Computed values

compound & symmetry & theory & lowest optical phonon frequency at Γ (imaginary shown as negative) [1/cm] \\
\hline
carbon bisulfide (CS2) & P4_2/mnm & DFT-LDA & 51.89 \\